First-principles data

| Crystal | Space group | Case | Functional | Remark | Result |
|---|---|---|---|---|---|
| β-Si3N4 | - | C(Si), charge 0, Cs symmetry, local vibrational mode: the highest of 3, in a phonon gap | DFT (r2SCAN) | - | kinetic energy distribution (KED) fraction for the C atom in the defect 0.45; proportion of the vibrational mode's kinetic energy carried by an N neighbour 1.54 Å away from the C of the defect (greatest share of 3 such neighbours) 0.20; fraction of the mode's kinetic energy on one N atom 1.53 Å from the defect C atom 0.08; fractional contribution to the mode's kinetic energy from the 2nd largest contributor of 3 nitrogen atoms 1.54 Å from the defect's carbon 0.03; fraction of the mode's kinetic energy on an N atom 1.54 Å from the defect's C (3rd largest fraction among 3 such atoms) 0.03; angle between the c axis and the displacement of the defect C atom 89 degrees |
| SiO2(101) (α-cristobalite, single SiOH: 4.9 nm⁻²) | - | C atom (in C6H17N3Sn; bonded to 2 H and N) of the adsorbed product of the step O-Sn(NMe2)3* + H → O-Sn(NMe2)2(NMeCH2)* + H2 (earlier: Sn(NMe2)4 binds at O-H and loses NMe2 as HNMe2), θ = 0.61 nm⁻² | r²SCAN ΔSCF on r²SCAN+rVV10 geometries | not checked against measurements; the product may have lower forms; about the mean of a spin-split line | XPS chemical shift of C 1s relative to carbon bonded to 3 H and N in gaseous tetrakis(dimethylamino)tin -0.54 eV; C 1s BE shift (initial-state only, vs. C bound to 3 H and N in TDMASn gas) 0.62 eV; final-state (screening) part of the C 1s shift (relative to C bonded to 3 H and N in gaseous Sn(NMe2)4) -1.16 eV |
| Hf0.5Zr0.5O2:Ce (Pca2₁, Ce on 12.5% of cation sites) | - | mechanically free, single Hf14Zr14Ce4O64 SQS, monodomain, long axis as 1, polarization as 3, sign of P taken from the fluorite reference | hybrid DFT (HSE06) | not checked against measurements | elastic stiffness C11 335 GPa; elastic stiffness C22 400 GPa; elastic stiffness C33 396 GPa; elastic stiffness C23 137 GPa; elastic stiffness C13 106 GPa; elastic stiffness C12 135 GPa |
| diamond cubic Si | Fd-3m | K on Si's site | DFT (r2SCAN) | this charge state isn't settled; may be far off, from a poor partition | Bader charge of the K atom in charge state +2 0.74 e; Bader charge of the K atom in charge state +1 0.72 e |
| bare Ru(0001) surface | - | S atom (bonded to 3 Ru of the surface) of adsorbed atomic S, θ = 0.99 nm⁻² | RPBE ΔSCF on r²SCAN+rVV10 geometries | - | S 2p3/2 core-level binding energy relative to E_F (calibrated against one experimental peak) 161.60 eV |
| dissociative (e,2e) reaction of gas-phase SnF3Br leading to neutral SnF2Br and the F⁺ ion | - | - | r²SCAN-D4//ωB97X-D3(BJ) | not checked against measurements | thermochemical onset at 0 K 22.01 eV |
| single Cl_Si defect 2.7 Å beneath the Si-terminated IrSi(011) surface | - | shortest axis b, longest axis c | r²SCAN+rVV10 on rescaled rev-vdW-DF2 geometries | the same calculation in rev-vdW-DF2 missed its lab check on pure metals; a whole plane shifted sideways, so it may depend on the slab's size; reference state: a whole plane shifted sideways, so it may depend on the slab's size | impurity segregation energy, E(this site) − E(same site type 4.5 Å deep) 0.57 eV |
| Al bearing 3 N(CH3)2 ligands, adsorbed on the mixed Al–Co-terminated (110) facet of CoAl | - | - | optB88-vdW//rev-vdW-DF2 | the same calculation in rev-vdW-DF2 missed its lab check on binding energies | adsorption free energy in the harmonic approximation at 200 °C and 10 Pa -1.19 eV; adsorption free energy in the harmonic approximation at 300 °C and 10 Pa -0.89 eV; adsorption free energy in the harmonic approximation at 400 °C and 10 Pa -0.59 eV |
| m-HfO2 | - | B(O), 4e Wyckoff site, 3 Hf + 1 O neighbours, mean distance 2.19 Å, most favourable growth conditions, Δμ_B = -1.57 eV and Δμ_O = -5.67 eV relative to the elemental phases | r²SCAN with HSE06 band edges | not checked against measurements | formation energy in the -2 charge state with the Fermi level at the valence band maximum 14.20 eV; formation energy in the -3 charge state with the Fermi level at the valence band maximum 18.92 eV |
| amorphous InGaZnO4 with 6.9 OH per nm² | - | reaction O-SiH3* + H2O → O-SiH2(OH)* + H2 (co-reactant's ligand exchange; following O-H* + SiH3(NiPr2) → O-SiH3* + HNiPr2; the grafted Si is bonded to one O of the surface), 1.16 nm² cell | r²SCAN+rVV10 | not checked against measurements; one patch of a glass that a learned potential made | binding energy before reaction (negative if bound) -1.13 eV; energy of the separated products relative to the separated reactants -1.33 eV; energy of reaction from isolated reactants to isolated products, at the best site identified -1.41 eV; reaction energy to the adsorbed product state, referenced to the separated reactants, before desorption -1.39 eV; energy cost of desorbing the gaseous product from the surface 0.06 eV |
| Sc-substituted polar orthorhombic Hf0.5Zr0.5O2 with Sc on 6.25% of cation sites and 1.56% of the O sites vacant to compensate it | - | Hf15Zr15Sc2O63 SQS (one configuration), (111) film strained biaxially by +2%, collective polarization reversal, anions crossing the cation planes, Pbcm-mediated | DFT (PBEsol) | not checked against measurements | barrier height for polarization switching 159.4 meV per formula unit; reaction energy of polarization switching, E_final − E_initial, without dopant rearrangement -3.8 meV per formula unit; spontaneous polarisation along c, taken as half the switched charge 69.7 μC/cm² |
| bare Ir(111) surface | - | surface Ir atom (bonded to 9 Ir, and to N of the adsorbate; 0.2 Å above the adsorbate-free surface's top heavy atom) beside intact adsorbed SiMe3(NMe2), θ = 0.98 nm⁻² | RPBE ΔSCF on r²SCAN+rVV10 geometries | its lab check passed, but had no case like this | Ir 4f7/2 core-level binding energy relative to E_F (calibrated against one experimental peak) 60.54 eV; Ir 4f7/2 binding energy shift relative to the substrate peak -0.27 eV |
| t-ZrO2:Dy (P42/nmc) with 18.8% Dy on the cation sublattice and 4.69% charge-compensating V_O on the O sublattice | - | zero pressure, one Zr26Dy6O61 SQS | r²SCAN+rVV10 | not checked against measurements; nearer to cubic than to tetragonal | isotropic aggregate bulk modulus, (K_V + K_R)/2 190 GPa; polycrystalline shear modulus in the Hill approximation 68 GPa |
| Cu-for-Pt substitution in a freestanding 1T-phase PtSe2 monolayer | - | - | hybrid DFT (HSE06) | a hybrid suits the metal reservoir poorly; not checked against measurements | formation energy when neutral (from fcc Cu and fcc Pt) 2.51 eV |
| H at the Σ11 (113)[1-10] symmetric tilt grain boundary of fcc Cu | - | preferred segregation site, areal solute density 1/0.85 nm⁻² | DFT (r2SCAN) | - | shortest H-Cu distance from the solute 1.78 angstrom; Bader charge on the H solute atom -0.28 e; atomic volume of the H solute (Voronoi) 7.0 Å^3 |
| reaction RhS2(g) + e⁻ → RhS(g) + S⁻(g) | - | - | ωB97M-V//ωB97X-D3(BJ) | not checked against measurements; unsure, as CCSD(T) disagrees; a ground state's spin is unsure; a species has a lower, rearranged form | thermochemical onset at 0 K 0.74 eV |